First-principles data

(001) monoclinic Sc4V6C9 surface (P2/m) / r²SCAN / surface energy: 1.8 J/m²
(10-12) trigonal ReAu5Bi3Sb3As6 surface (P-3) / r²SCAN (remark: perhaps lowered by a distortion) / surface energy: 0.4 J/m²
Zr2N (P42/mnm), (211) surface / r²SCAN / surface energy: 2.2 J/m²
(11-20) trigonal Y2Pt4GaPb surface (P-3m1) / GGA-PBEsol / surface energy: 1.2 J/m²
(011) monoclinic CuCr2O6(OH)2 surface (P2_1/c) / r²SCAN+U+rVV10 / surface energy: 0.2 J/m²
(102) orthorhombic Li13Zn11N12 surface (Pmm2) / r²SCAN / surface energy: 0.9 J/m²
(20-1) monoclinic MgCl2·2H2O surface (C2/m) / r²SCAN+rVV10 / surface energy: 0.2 J/m²
(0001) rhombohedral Pd2Te3 surface (R-3m) / r²SCAN+rVV10 / surface energy: 0.3 J/m²